Calculated properties

Calculations on an O atom (bonded to 1 In, 1 Ga and 2 Zn; 3.83 Å from the defect) at interstitial H (charge -1; as H on metal; nearest metals Ga at 1.8 Å, In at 2.0 Å, Zn at 2.3 Å, Ga at 2.9 Å and In at 3.2 Å) in amorphous InGaZnO4 with HSE06 on r²SCAN geometries (remark: such values missed their lab check; a learned potential made the glass; usually not the lowest form at this charge; includes a lasting rearrangement of the glass) yield a ¹⁷O C_Q of 1.31 MHz.
With r2SCAN, we obtain for an O atom (bonded to 4 In at 2.07 to 2.63 Å) in amorphous 2:1:1 indium-gallium-zinc oxide (defect-free, quenched sample 5) (remark: such values missed their lab check; a learned potential made the glass) a ¹⁷O C_Q of 2.55 MHz and a quadrupole asymmetry parameter η of 0.59.
Calculations on an O atom (bonded to 1 Ga and 3 Zn; 3.32 Å from the defect) at an O vacancy (charge +2; the missing O was bonded to 2 Ga and 2 Zn; nearest metals Zn at 1.6 Å, Zn at 2.1 Å, Ga at 2.4 Å, Ga at 2.9 Å and Zn at 3.1 Å) in amorphous Ga-Zn oxide (Ga:Zn = 1:2) with r2SCAN (remark: such values missed their lab check; a learned potential made the glass; includes a lasting rearrangement of the glass) yield a ¹⁷O C_Q of 2.36 MHz and a quadrupole asymmetry parameter η of 0.45.
With LAK on r²SCAN geometries, we obtain for an O atom (bonded to 1 In and 3 Zn; 3.44 Å from the defect) at interstitial H (charge +1; as a hydroxyl; nearest metals Zn at 2.5 Å, Zn at 2.5 Å, Zn at 2.6 Å, Zn at 2.7 Å and Ga at 3.2 Å) in amorphous 1:1:4 indium-gallium-zinc oxide (remark: such values missed their lab check; a learned potential made the glass; the sign means little, as η is near 1) a ¹⁷O C_Q of -2.57 MHz.
Calculations on an O atom (bonded to 1 In and 3 Zn; 3.52 Å from the defect) at an O vacancy holding one H (charge -1; as H on metal; the missing O was bonded to 1 In and 3 Zn; nearest metals Zn at 1.5 Å, Zn at 2.0 Å, Zn at 2.1 Å, In at 2.1 Å and In at 3.5 Å) in amorphous ternary oxide containing indium and zinc in a mole ratio of 1 to 3 with LAK on r²SCAN geometries (remark: such values missed their lab check; a learned potential made the glass; it may ionize in a larger cell; metals trap two of the electrons, and in HSE06 such forms are almost never as stable as charge +1) yield a ¹⁷O C_Q of -1.16 MHz.
Calculations on an O atom (bonded to 2 In and 2 Zn; 2.65 Å from the defect) at interstitial H (charge -1; as H on metal; nearest metals Zn at 1.6 Å, Zn at 1.6 Å, In at 2.7 Å, Zn at 3.1 Å and Zn at 3.2 Å) in amorphous 1:3:6 indium-gallium-zinc oxide with HSE06 on r²SCAN geometries (remark: such values missed their lab check; a learned potential made the glass; usually not the lowest form at this charge; includes a lasting rearrangement of the glass) yield a ¹⁷O C_Q of -2.88 MHz.
With r2SCAN, we obtain for an O atom (bonded to 3 In and 1 Zn; 2.84 Å from the defect) at interstitial H (charge -1; as H on metal; nearest metals In at 1.9 Å, In at 2.3 Å, Zn at 2.6 Å, Zn at 2.9 Å and In at 3.2 Å) in amorphous ternary oxide containing indium and zinc in a mole ratio of 5 to 1 (remark: such values missed their lab check; a learned potential made the glass; usually not the lowest form at this charge) a ¹⁷O C_Q of -2.57 MHz and a quadrupole asymmetry parameter η of 0.86.
Calculations on an O atom (bonded to 2 In and 2 Zn at 1.96 to 2.25 Å) in amorphous ternary oxide containing indium and zinc in a mole ratio of 1 to 1 (defect-free, quenched sample 3) with HSE06 on r²SCAN geometries (remark: such values missed their lab check; a learned potential made the glass) yield a ¹⁷O C_Q of 4.00 MHz.
With LAK on r²SCAN geometries, we obtain for an O atom (bonded to 2 Ga and 1 Zn at 1.85 to 2.01 Å) in amorphous Ga-Zn oxide (Ga:Zn = 5:1) (defect-free, quenched sample 2) (remark: such values missed their lab check; a learned potential made the glass) a ¹⁷O C_Q of 5.08 MHz.
Calculations on an O atom (of a hydroxyl; neighbours Ga at 1.95 Å (which has 5 O), Zn at 2.10 Å (4 O), Zn at 2.10 Å (5 O); H at 1.000 Å; 1.0 Å from the defect) at interstitial H (charge +1; as a hydroxyl; nearest metals Ga at 2.4 Å, Zn at 2.5 Å, Zn at 2.5 Å, Ga at 2.7 Å and Ga at 2.8 Å) in amorphous ternary oxide containing gallium and zinc in a mole ratio of 2 to 1 with LAK on r²SCAN geometries (remark: such values missed their lab check; a learned potential made the glass) yield a ¹⁷O C_Q of -4.52 MHz and a quadrupole asymmetry parameter η of 0.61.
Calculations on an O atom (bonded to 4 In at 2.06 to 2.34 Å) in amorphous ternary oxide containing indium and gallium in a mole ratio of 2 to 1 (defect-free, quenched sample 1) with r2SCAN (remark: such values missed their lab check; a learned potential made the glass) yield a ¹⁷O C_Q of -1.95 MHz and a quadrupole asymmetry parameter η of 0.70.
Calculations on an O atom (bonded to 2 In and 2 Zn; 3.52 Å from the defect) at interstitial H (charge -1; as a hydroxyl; nearest metals Ga at 2.4 Å, In at 2.6 Å, In at 2.7 Å, Zn at 3.3 Å and In at 3.6 Å) in amorphous 3:1:2 indium-gallium-zinc oxide with LAK on r²SCAN geometries (remark: such values missed their lab check; a learned potential made the glass; it may ionize in a larger cell; metals trap two of the electrons, and in HSE06 such forms are almost never as stable as charge +1) yield a ¹⁷O C_Q of 3.61 MHz.
With HSE06 on r²SCAN geometries, we obtain for an O atom (bonded to 2 In and 1 Ga; 2.83 Å from the defect) at an O vacancy holding one H (charge -1; as H on metal; the missing O was bonded to 3 In; nearest metals In at 1.7 Å, In at 1.9 Å, In at 2.4 Å, Ga at 3.4 Å and In at 3.4 Å) in amorphous ternary oxide containing indium and gallium in a mole ratio of 1 to 1 (remark: such values missed their lab check; a learned potential made the glass; metals trap two of the electrons, and in HSE06 such forms are almost never as stable as charge +1) a ¹⁷O C_Q of 4.95 MHz.
With r2SCAN, we obtain for an O atom (bonded to 2 In and 1 Ga; 2.92 Å from the defect) at an O vacancy holding one H (charge +1; as H on metal; the missing O was bonded to 3 In and 1 Ga; nearest metals In at 1.9 Å, In at 2.5 Å, In at 2.6 Å, Ga at 2.7 Å and Zn at 3.0 Å) in amorphous 1:2:1 indium-gallium-zinc oxide (remark: such values missed their lab check; a learned potential made the glass; includes a lasting rearrangement of the glass) a ¹⁷O C_Q of 4.28 MHz and a quadrupole asymmetry parameter η of 0.62.
With r2SCAN, we obtain for an O atom (bonded to 2 In and 1 Ga; to 2 In, 1 Ga and 1 Zn without the defect; 2.45 Å from the defect) at an O vacancy (charge +2; the missing O was bonded to 3 In and 1 Ga; nearest metals In at 2.2 Å, In at 2.3 Å, In at 2.4 Å, Ga at 2.4 Å and In at 3.1 Å) in amorphous 4:1:1 indium-gallium-zinc oxide (remark: such values missed their lab check; a learned potential made the glass) a ¹⁷O C_Q of 4.82 MHz and a quadrupole asymmetry parameter η of 0.23.
With LAK on r²SCAN geometries, we obtain for an O atom (bonded to 3 Ga at 1.83 to 1.99 Å) in amorphous ternary oxide containing indium and gallium in a mole ratio of 1 to 2 (defect-free, quenched sample 2) (remark: such values missed their lab check; a learned potential made the glass) a ¹⁷O C_Q of 5.03 MHz.
Calculations on an O atom (bonded to 1 In, 1 Ga and 2 Zn at 1.88 to 2.19 Å) in amorphous 5:1:6 indium-gallium-zinc oxide (defect-free, quenched sample 2) with r2SCAN (remark: such values missed their lab check; a learned potential made the glass; the sign means little, as η is near 1) yield a ¹⁷O C_Q of -2.91 MHz and a quadrupole asymmetry parameter η of 0.90.
With LAK on r²SCAN geometries, we obtain for an O atom (bonded to 2 In, 1 Ga and 1 Zn at 1.84 to 2.60 Å) in amorphous 2:2:1 indium-gallium-zinc oxide (defect-free, quenched sample 3) (remark: such values missed their lab check; a learned potential made the glass) a ¹⁷O C_Q of -3.78 MHz.
Calculations on an O atom (bonded to 1 In, 1 Ga and 1 Zn; to 1 In, 1 Ga and 2 Zn without the defect; 2.91 Å from the defect) at interstitial H (charge -1; as a hydroxyl; nearest metals Zn at 2.3 Å, Zn at 2.5 Å, Zn at 2.6 Å, In at 2.9 Å and Zn at 2.9 Å) in amorphous In-Ga-Zn oxide (In:Ga:Zn = 1:1:2) with HSE06 on r²SCAN geometries (remark: such values missed their lab check; a learned potential made the glass; it may ionize in a larger cell; metals trap two of the electrons, and in HSE06 such forms are almost never as stable as charge +1; includes a lasting rearrangement of the glass; the sign means little, as η is near 1) yield a ¹⁷O C_Q of 4.12 MHz.
With r2SCAN, we obtain for an O atom (bonded to 3 Ga at 1.87 to 1.92 Å) in amorphous In-Ga oxide (In:Ga = 1:5) (defect-free, quenched sample 2) (remark: such values missed their lab check; a learned potential made the glass) a ¹⁷O C_Q of 7.00 MHz and a quadrupole asymmetry parameter η of 0.26.
Calculations on an O atom (bonded to 3 In and 1 Ga; to 2 In and 1 Ga without the defect; 3.36 Å from the defect) at interstitial H (charge -1; as a hydroxyl; nearest metals Zn at 2.4 Å, Zn at 2.5 Å, In at 2.6 Å, In at 2.6 Å and In at 2.7 Å) in amorphous 2:1:3 indium-gallium-zinc oxide with HSE06 on r²SCAN geometries (remark: such values missed their lab check; a learned potential made the glass; metals trap two of the electrons, and in HSE06 such forms are almost never as stable as charge +1; includes a lasting rearrangement of the glass) yield a ¹⁷O C_Q of -1.78 MHz.
With r²SCAN with semicore states, we obtain for an O atom (bonded to 3 In and 1 Zn at 1.99 to 2.25 Å) in amorphous 2:1:2 indium-gallium-zinc oxide (defect-free, quenched sample 1) (remark: such values missed their lab check; a learned potential made the glass) a ¹⁷O C_Q of 1.86 MHz.
Calculations on an O atom (bonded to 1 Ga and 2 Zn at 1.90 to 1.94 Å) in amorphous 4:2:3 indium-gallium-zinc oxide (defect-free, quenched sample 6) with HSE06 on r²SCAN geometries (remark: such values missed their lab check; a learned potential made the glass) yield a ¹⁷O C_Q of 3.51 MHz.
With LAK on r²SCAN geometries, we obtain for an O atom (bonded to 2 In and 1 Ga; 1.88 Å from the defect) at interstitial H (charge +1; as a hydroxyl; nearest metals In at 2.5 Å, In at 2.7 Å, Zn at 2.8 Å, In at 2.9 Å and In at 3.0 Å) in amorphous In-Ga-Zn oxide (In:Ga:Zn = 5:1:3) (remark: such values missed their lab check; a learned potential made the glass) a ¹⁷O C_Q of 3.74 MHz.